{"formula": "Ti(CH3)Cl3* + SiH3* -> Ti(CH3)Cl2* + SiH3Cl* on Si/Ti-terminated Ti5Si3 (0001)", "xc": "optB88-vdW//rev-vdW-DF2", "remark": "the same calculation in rev-vdW-DF2 missed its lab check; the program warned about an electronic state; a lower minimum lies just before the saddle; no saddle was found on the path", "maximum energy along the proposed reaction path, relative to the separately adsorbed reactants [eV]": 1.11}
{"formula": "vacancy-compensated Sr-doped Pca2₁ Hf0.25Zr0.75O2, Sr on 3.12% of cation sites and vacancies on 1.56% of O sites", "case": "unstressed, one Zr24Hf7SrO63 SQS, uniform polarization inversion, polar → tetragonal → reversed polar", "xc": "HSE06 on r²SCAN+rVV10 geometries", "remark": "not checked against measurements", "transition-state energy for polarization switching, relative to the initial polar state [meV per formula unit]": 41.4}
{"formula": "Ga7AlAs8", "sg": "F-43m", "case": "Rh on Al's site, an ordered alloy", "xc": "DD-RSH-CAM", "remark": "a lower state may be missing", "most positive stable charge [e]": 1}
{"formula": "HfSiO4", "sg": "I41/amd", "case": "Cu on Hf's site, charge 0, spin 3/2, about Cs symmetry, nucleus: Cu with 6 O at 1.98 to 2.18 Å, part of the defect and with the most spin", "xc": "r²SCAN on HSE06 geometries", "remark": "not checked against measurements; a lower, rearranged state exists; the ground state is unsure", "⁶³Cu quadrupole coupling constant CQ [MHz]": 4.00}
{"formula": "ZrN", "sg": "Fm-3m", "case": "Si randomly substituted for Zr, defect-to-lattice-site ratio 5.8:100, corresponding to 12% of the zirconium positions", "xc": "PBEsol", "mass per unit volume [g cm⁻³]": 7.04, "volume change relative to the perfect crystal with the same number of lattice sites (uncertainty at least 0.5 percentage points) [%]": -2.2}
{"formula": "rhombohedral perovskite LaAlO3", "case": "substitutional vanadium impurity at the aluminum site, spin magnetic moments of 0 and 1 μB in charge states +2 and +1, respectively", "xc": "DD-r²SCAN", "remark": "such values missed their lab check", "energy released on relaxing charge state +2 from the equilibrium geometry of charge state +1 to its own [eV]": 0.95, "HR factor, q = +2, starting at the q = +1 geometry": 18, "effective mode energy in charge state +2, one-dimensional +2/+1 configuration coordinate [meV]": 46, "energy released on relaxing charge state +1 from the equilibrium geometry of charge state +2 to its own [eV]": 0.98, "HR factor, q = +1, starting at the q = +2 geometry": 18, "effective mode energy in charge state +1, one-dimensional +2/+1 configuration coordinate [meV]": 46}
{"formula": "Hf", "sg": "P63/mmc", "case": "V migration by the vacancy mechanism, on Hf's site, paired with a vacancy of Hf", "xc": "RPBE on r²SCAN geometries", "remark": "the same calculation in r2SCAN missed its lab check on differences between solutes", "intrinsic diffusion activation energy (equilibrium vacancies) [eV]": 2.91, "activation energy of diffusion at a fixed vacancy concentration [eV]": 0.67}
{"formula": "amorphous SiO2 of ordinary density, built by bond switching", "case": "one Cl2 molecule, at one cell's lowest site, centred 2.79 Å from the nearest atom of the undisturbed glass, closest contact Cl to O 3.02 Å, at rest", "xc": "r²SCAN+rVV10", "remark": "the glass is a bond-switching model", "guest harm. vib. freq. (highest, glass fixed) [1/cm]": 550, "harmonic vibrational frequency of the guest's 2nd highest mode with the glass atoms frozen [1/cm]": 160, "harmonic wavenumber ν̃ of the 3rd highest guest mode in a rigid glass matrix [1/cm]": 120, "ω_harm of the guest (4th highest mode, fixed host) [1/cm]": 90, "ω_harm of the guest (5th highest mode, fixed host) [1/cm]": 70, "ω_harm of the guest (6th highest mode, fixed host) [1/cm]": 60}
{"formula": "Mo", "sg": "Im-3m", "case": "Cu–Cu solute pair (both atoms on Mo lattice sites), supercell size: 108 sites", "xc": "RPBE on rescaled r²SCAN geometries", "remark": "not checked against measurements; only an order of magnitude, with no vibrational entropy", "log₁₀ K_pair at 100 °C (dilute-limit equilibrium ratio of pair concentration to the product of isolated-solute concentrations, all per host atom)": 3.2, "log₁₀ K_pair at 400 °C (dilute-limit equilibrium ratio of pair concentration to the product of isolated-solute concentrations, all per host atom)": 2.1}
{"formula": "uncovered (111) face of aluminum", "case": "band of the antisymmetric Ru-C stretch of CH bonded to two C and Ru (mixed with the skeletal bend at CH bonded to two C and Ru; 2 modes per cell) at the reacting site after the step RuCp2 → Ru(C5H5)* + C5H5*, cell area 1.1 nm²", "xc": "r²SCAN+rVV10", "remark": "the product may have lower forms", "mean bond length ⟨r⟩ of the stretching bonds [angstrom]": 2.258, "longitudinal Cartesian force constant between the bonded atoms [eV/Å²]": 4.2, "participation of the named motion in the band [%]": 67}
{"formula": "bare Ni(111)", "case": "ordered monolayer of the phosphonic acid C12H11O3P (R-PO(OH)2 → RPO3H* + ½ H2, R = biphenyl-4-yl), 4.81 molecules per nm², 2 per cell", "xc": "rev-vdW-DF2", "remark": "not checked against measurements", "energy of reaction per attached molecule starting from the unfunctionalised substrate and the gas (negative if downhill) [eV]": -2.05, "reaction energy per unit area relative to the uncoated surface and gas-phase molecules (negative = favorable) [eV/nm²]": -9.8, "φ (uncoated substrate) [eV]": 5.36}
{"formula": "wurtzite Al0.67Sc0.33N(0001) film sandwiched between two Mo(110) electrodes under short-circuit boundary conditions", "case": "8 cation planes thick, ordered alloy with zigzag chains of the rarer cation, bcc Mo strained to fit the film, abrupt single-domain model, with 1/3 N removed and 1/3 O added for each outermost cation at its top interface, polarized away from the top interface, planes counted from the interface that the polarization points away from", "xc": "r²SCAN+rVV10", "remark": "not checked against measurements", "mean QTAIM charge of the cations in cation plane 7 [e]": 2.22, "mean QTAIM charge of the cations in cation plane 8 [e]": 2.04}
{"formula": "NbN", "sg": "P-6m2", "case": "chlorine interstitial (Cl_i), minimum-energy configuration, Cl_N plus kicked-out N, Cl coordination 6 Nb + 9 N, off-lattice host N, Cl2(g) as the Cl reservoir", "xc": "PBEsol on rescaled r²SCAN geometries", "remark": "not checked against measurements; the small cell strains the interstitial, raising its energy", "solution energy E_sol excluding zero-point energy [eV]": 7.80, "energy of solution corrected for zero-point vibrations using r2SCAN frequencies [eV]": 7.86}
{"formula": "non-polar orthorhombic (Pbcn) HfO2 with N on 3.12% of the anion sites and H on 3.12% of the anion sites", "case": "fully relaxed Hf32O60N2H2 supercell", "xc": "r²SCAN+rVV10", "effective CN of N": 3.0, "mean bond length of nitrogen atoms [angstrom]": 2.022}
{"formula": "uncovered (0001) face of ruthenium", "case": "band of the symmetric C-H stretch of CH3 bonded to N (one mode per cell) at the reacting site after the step NMe2* → NMe* + CH3* (earlier: NMe2 is adsorbed alone), cell area 1.0 nm²", "xc": "rev-vdW-DF2", "remark": "such values missed their lab check in r2SCAN+rVV10; the product may have lower forms", "harmonic wavenumber [1/cm]": 2900}
{"formula": "amorphous In-Ga-Zn oxide (In:Ga:Zn = 1:4:1)", "case": "Ga atom (bonded to 5 O at 1.85 to 2.10 Å), defect-free, quenched sample 4", "xc": "LAK on r²SCAN geometries", "remark": "such values missed their lab check; a learned potential made the glass", "⁷¹Ga QCC (C_Q) [MHz]": -18.5}
{"formula": "hydroxylated α-Al2O3(0001) surface with 15.3 bridging OH groups per nm²", "case": "C atom (bonded to 3 H and C; one of 6 alike) of intact adsorbed Al(iBu)3, surface concentration Γ = 0.73 nm⁻²", "xc": "HSE06 ΔSCF on r²SCAN+rVV10 geometries", "remark": "its lab check passed, but had no case like this", "C 1s binding energy (referenced to the vacuum level of the adsorbate-free surface, calibrated to one measured line) [eV]": 288.63}
{"formula": "beta-Si3N4", "case": "substitutional silver impurity at the silicon site (Ag_Si), charge -1, spin 1, about Cs symmetry, nucleus: N with 2 Si at 1.64 to 1.66 Å and 1 Ag at 2.02 Å, 2.02 Å from the atom with the most spin, mean of 2 alike", "xc": "PBEsol on HSE06 geometries", "¹⁴N Fermi contact hyperfine constant [MHz]": 4.31, "¹⁴N anisotropic hyperfine constant b (A∥ = a + 2b) [MHz]": 2.17, "CQ(¹⁴N) [MHz]": -1.33, "N↑ − N↓ in the atom's Voronoi cell [electrons]": 0.181}
{"formula": "initially bare GaN(10-10), after replacing 4.1 N per nm² by 3 Br each", "case": "removal of one surface atom as GaBr3(g), 0.99 nm² cell", "xc": "r²SCAN+rVV10", "remark": "not checked against measurements; a rebuilt layer, which a real surface needn't reach; an upper bound", "energy required for removal at the least strongly held site found, any ligands being taken from the surface [eV]": 1.06}
{"formula": "amorphous indium gallium oxide with an atomic In:Ga ratio of 1:5", "case": "O atom (bonded to 1 In and 2 Ga at 1.86 to 2.08 Å), pristine structure from quench run 4", "xc": "LAK on r²SCAN geometries", "remark": "such values missed their lab check; a learned potential made the glass", "¹⁷O quadrupole coupling C_Q (eQV_zz/h) [MHz]": 4.78}
{"formula": "C(110):H diamond", "case": "neutral S atom on C's site, 1.07 nm² surface cell", "xc": "r²SCAN+rVV10", "remark": "a carrier lies partly on the slab's underside; the dopant has lost some of that site's bonds; the reference's carrier lies at the surface, so it depends on that one's depth", "mean S–host bond length d_avg at a site in the second atomic layer [angstrom]": 1.74}
{"formula": "tetragonal (P42/nmc) HfO2 with La on 9.38% of the cation sites and V on 9.38% of the cation sites", "case": "stress-free, one quasi-random Hf26La3V3O64 cell", "xc": "HSE06", "remark": "not checked against measurements; the tetragonal cell is distorted, and is tetragonal only on average", "computed band gap (counting any defect levels) [eV]": 3.94}
{"formula": "bare monoclinic HfO2(001)", "case": "Al atom (bonded to 3 Cl, and to 2 O of the surface) of intact adsorbed AlCl3, coverage 0.95 per nm²", "xc": "HSE06 ΔSCF on r²SCAN+rVV10 geometries", "remark": "its lab check passed, but had no case like this; the surface is metastable, as it has a lower form; its calibration, in a metal, may not carry over; at best metastable, as a reacted form is lower", "Al 2p3/2 binding energy (referenced to the vacuum level of the adsorbate-free surface, calibrated to one measured line) [eV]": 79.78}
{"formula": "amorphous gallium zinc oxide with an atomic Ga:Zn ratio of 1:5", "case": "O atom (bonded to 4 Zn; 3.08 Å from the defect) at an O vacancy holding two H (charge 0; as two H on metals; the missing O was bonded to 1 Ga and 3 Zn; nearest metals Zn at 1.6 Å, Ga at 2.0 Å, Zn at 2.2 Å, Zn at 2.3 Å and Ga at 3.3 Å)", "xc": "r2SCAN", "remark": "not checked against measurements; a learned potential made the glass; with the core hole its sign may differ", "initial-state O 1s binding energy relative to the average for oxygen in the defect-free film [eV]": 0.04, "initial-state O 1s core-level shift (CLS) from the same atom's binding energy in the pristine structure [eV]": 0.11}
{"formula": "amorphous phase of In-Ga-Zn-O with 2:1:2 cation stoichiometry", "case": "O atom (bonded to 2 In and 2 Zn; to 2 In and 1 Zn without the defect; 3.90 Å from the defect) at interstitial H (charge -1; as a hydroxyl; nearest metals In at 2.6 Å, In at 2.7 Å, Ga at 2.7 Å, In at 2.8 Å and In at 3.0 Å)", "xc": "LAK on r²SCAN geometries", "remark": "such values missed their lab check; a learned potential made the glass; it may ionize in a larger cell; metals trap two of the electrons, and in HSE06 such forms are almost never as stable as charge +1; includes a lasting rearrangement of the glass", "¹⁷O quadrupole coupling C_Q (eQV_zz/h) [MHz]": 3.22}
{"formula": "rutile TiO2", "case": "substitutional technetium impurity at the titanium site (Tc_Ti), spin magnetic moments of 2 and 3 μB in charge states +1 and 0, respectively", "xc": "r2SCAN", "remark": "depends on the cell's size; this method missed its lab check", "charge-state transition level (+1/0) referenced to the VBM [eV]": 0.97, "charge-state transition level (+1/0) under the CBM [eV]": 1.25}
{"formula": "clean (110) face of InP", "case": "reaction Sb (adatom) + P (top layer) → Sb (top layer) + P (adatom) (an adatom's exchange into the top layer), 1.47 nm² surface cell", "xc": "r²SCAN+rVV10", "remark": "not checked against measurements", "reaction energy [eV]": 0.60}
{"formula": "interstitial hydrogen in amorphous SnO2", "xc": "r2SCAN", "remark": "a learned potential made the glass; not checked against measurements; the RPA puts such levels lower in energy", "standard deviation σ of the site-resolved (+1/-1) charge-state transition levels (hydride centers only at charge -1) [eV]": 0.29}
{"formula": "amorphous Ga2O3", "case": "Ga atom (with a share of the trapped electrons; neighbours O at 1.90, 1.90 and 1.94 Å; H at 2.13 Å; nearest metal Ga at 2.41 Å; 1.68 Å from the defect) at an O vacancy holding one H (charge -1; as H on metal; the missing O was bonded to 3 Ga; nearest metals Ga at 1.7 Å, Ga at 1.7 Å, Ga at 2.0 Å, Ga at 3.3 Å and Ga at 3.3 Å)", "xc": "r2SCAN", "remark": "not checked against measurements; a learned potential made the glass; metals trap two of the electrons; without the cell's charged background, about 0.2 eV higher per unit of positive charge; with the core hole its sign may differ", "initial-state Ga 1s binding energy relative to the average for gallium in the defect-free film [eV]": -0.53, "initial-state Ga 1s core-level shift (CLS) from the same atom's binding energy in the pristine structure [eV]": -0.28}
{"formula": "fluorite CaF2", "case": "chromium interstitial (Cr_i), lowest-energy state along the hop path", "xc": "HSE06", "remark": "depends on the cell's size; not checked against measurements", "relaxation volume at charge +1, Fermi level at the top of the valence band [Å3]": 14.0, "relaxation volume ΔV_rel of the +1 charge state, Fermi energy at the conduction band edge [Å3]": 26.2}
{"formula": "2H-AlN", "case": "substitutional strontium impurity at the aluminum site (Sr_Al), charge +2, spin 3/2, about Cs symmetry, nucleus: Al with 4 N at 1.85 to 1.92 Å, 1.92 Å from the atom with the most spin, mean of 2 alike", "xc": "HSE06", "remark": "the ground state is unsure; the isotropic part lacks core polarization", "isotropic hyperfine parameter a for ²⁷Al [MHz]": -8.69, "²⁷Al dipolar hyperfine coupling b (A∥ = a_iso + 2b) [MHz]": 0.22}
{"formula": "β-Ga2O3 (C2/m) with V on 4.17% of the Ga sites (1.6×10²¹ cm⁻³)", "case": "periodic array of neutral dopants, site beside 6 O, at the undoped r2SCAN lattice, site symmetry m, no spin-orbit coupling", "xc": "TASK on r²SCAN geometries", "remark": "not checked against measurements", "band centre of the majority-spin V d states in the conduction band above the VBM [eV]": 5.70, "bottom edge of the V d level (majority spin) in the CB relative to the VBM [eV]": 5.42, "majority-spin V d band top in the conduction band, referenced to the valence band maximum [eV]": 5.85, "occupation of the V d level in the conduction band in the majority-spin channel [%]": 0.0, "V weight of the majority-spin V d level in the conduction band [%]": 70}